DFT results

[PBEsol] γ-Ni, substitutional beryllium impurity (Be_Ni), substitution level 1/27: ΔE_sub = -0.72 eV
[HSE06] stannite-type Cu2ZnSiS4, tellurium-for-sulfur substitution (Te_S), substitution level 1/16: ΔE_sub = 1.27 eV
[MACE-MPA-0 (machine-learned potential)] GaAl5As3Sb3 (space group P3m1, trigonal), silicon-for-arsenic substitution (Si_As) (next to 3 Al and 1 Ga), substitution level 1/12: ΔE_sub = 1.26 eV
[r2SCAN-L] full-Heusler FeCo2Ga, gold-for-cobalt substitution (Au_Co), substitution level 1/16 (remark: doubtful: it includes the strain energy of another functional's geometry): ΔE_sub = 1.21 eV
[r2SCAN+rVV10] stannite Cu2ZnGeS4 (space group I-42m), Ca substituting for Cu, 1 in 10: ΔE_sub = -1.50 eV
[HSE06] RhCo3Sb12 (space group R-3, rhombohedral), lead-for-antimony substitution (Pb_Sb) (next to 1 Co, 1 Rh and 2 Sb), substitution level 1/24 (remark: doubtful): ΔE_sub = 1.20 eV
[r2SCAN] In3AlP2Sb2 (space group Pm, monoclinic), cadmium-for-indium substitution (Cd_In) (site 3 of 3), substitution level 1/12: ΔE_sub = 0.48 eV
[HSE06] TaNb5C6 (space group P-3m1), Si substituting for C (site 3 of 3), 1 in 24 (remark: doubtful: it includes the strain energy of another functional's geometry): ΔE_sub = 3.28 eV